Simulation summary

Crystal, Space group, Case, Method, Result, measured
BC2As, "I-42d, #122", "temperature: 300, grain: 20", Boltzmann equation in r²SCAN, "mean lattice thermal conductivity at 300 K by the Boltzmann equation in r2SCAN 184.71 W/(m K); lattice thermal conductivity in its worst direction at 300 K by the Boltzmann equation in r2SCAN 182.48 W/(m K); ratio of the best direction's lattice thermal conductivity to the worst's at 300 K by the Boltzmann equation in r2SCAN 1.02; mean width of the phonons, as a share of their frequency, at 300 K by the Boltzmann equation in r2SCAN 0.10 %; share of the lattice thermal conductivity that is tunnelling between modes at 300 K by the Boltzmann equation in r2SCAN 0.00 %; mean lattice thermal conductivity in r2SCAN at 300 K in grains of 20 nm 13.0 W/(m K)", -
Nb2TiCaBa4O12, "P63mc, #186", -, HSE06, computed band gap 4.1 eV, -
Ga3PTe3, "Pc, #7", -, r2SCAN, net magnetic moment 0.0 μB/atom, -
Ta3AlO3N4, "Amm2, #38", -, r2SCAN, volume 12 Å³/atom, -
OsTlOBr4, "C2/m, #12", -, r²SCAN+rVV10, net magnetic moment 0.0 μB/atom, -
AgInSe2, Pmc21, -, r²SCAN+rVV10, bulk modulus 52 GPa, "AgInSe2 (chalcopyrite, I-42d): bulk modulus 42 GPa"
AgAuGeSe3, Cc, "temperature: 600, bands: hse06, carriers: electrons, doping: 19", "AMSET without the carriers' screening of phonons (r²SCAN's bands fitted to HSE06's, with spin-orbit coupling)", mobility of electrons at 600 K by AMSET 28 cm²/(V s); mobility of electrons at 600 K by AMSET along the second-best axis 17 cm²/(V s); share of polar phonons in the pure crystal's scattering of electrons at 600 K 89 %; rate at which polar phonons scatter electrons in the pure crystal at 600 K 102.9 per ps; mobility with 10¹⁹ electrons per cm³ at 600 K by AMSET 23 cm²/(V s); conductivity with 10¹⁹ electrons per cm³ at 600 K by AMSET 37 S/cm, -
Al2Pd2Sr (102) surface, "P4/nmm, #129", -, r2SCAN, surface energy 1.1 J/m2, -
ordered Dy5Se5.5S1.5, "P2/m, #10", -, "r²SCAN+rVV10, from the Fermi surface", mean plasma frequency 2.06 eV, -
Sc10O6Se9, "P-1, #2", -, r²SCAN+rVV10, formation energy -2.7 eV/atom, -
MgSb2, "I4122, #98", -, r²SCANh, computed least direct gap 1.60 eV; density 4.76 g/cm³; energy above competing phases 23 meV/atom, -
AlB2, "P6/mmm, #191", -, r2SCAN, resistivity at 300 K of a square wire 8 nm wide in r2SCAN 12.4 μΩ cm, -
MnFeCoAl2B2, P2/m, -, r2SCAN, shear modulus 135 GPa; Young's modulus 322 GPa, -
Pd6CeO8, "Cmmm, #65", -, r2SCAN, density 7.84 g/cm³; energy above competing phases 103 meV/atom; cohesive energy 4.53 eV/atom, -
Zr7Sc20N26, "R-3m, #166", -, r2SCAN, formation energy -2.1 eV/atom, -
VMgSiO4, "P4122, #91", -, r²SCAN+U, free path beyond which half of the heat is carried at 300 K by the Boltzmann equation in r2SCAN+U 78.9 nm; share of the heat-carrying phonons' scattering that is by four-phonon collisions at 300 K by the Boltzmann equation in r2SCAN+U 2.0 %, -